Formula, Symmetry, System, Theory, Remark, Result
HfTaSi, Amm2, under uniaxial strain of +1.5% in the [010] direction, GGA-PBE, -, calculated energy gap 0.00 eV
Al4AsSb3, Cmmm, -, GGA-PBEsol, -, ΔE_f 0.13 eV/atom
In₃As₂Sb, Cm, -, r²SCAN, -, volume 30.7 Å3/atom
AlSc₅GaN₇, Cm, -, GGA-PBEsol, -, volume 10.6 Å3/atom
AgCuSnSe3, Cm, -1.5% uniaxial strain along [100], LDA, doubtful, electronic density of states near the Fermi level (within about 0.2 eV) 0.100 states/eV per atom
MnVCS, P3m1, "(0001) biaxial strain, ε = -1.2%", GGA-PBEsol, -, out-of-plane strain ε_⊥ for the (0001) orientation 0.519 %
ordered Zr₀.₂₅Ti₀.₇₅N, C2/m, "+1.5% strain along [001], no Poisson relaxation", WC, -, "electronic density of states near the Fermi level (within about 0.2 eV) 0.408 states/eV per atom; elastic strain energy 3.301 meV atom⁻¹; uniaxial stress (+ tensile, − compressive) 6.825 GPa"
RbNbS3, Amm2, -, GGA-PBEsol, -, bulk modulus B 43 GPa
Mn3WP2As2, Pm, +2.4% biaxial strain in the (001) plane, PET-OMat-S (machine-learned potential), -, volume 14.4 Å3/atom
HfGeSi₂O₈, P3m1, -, r²SCAN, -, electron effective mass m* 0.67 m₀
RbBe2BO3F2, R32, -1% uniaxial strain along [0001], GGA-PBEsol, -, electron effective mass m* 0.54 m₀
ordered AlSb₀.₂₅As₀.₇₅, P-43m, -, PBEsol+D3(BJ), -, electron effective mass m* 0.16 m₀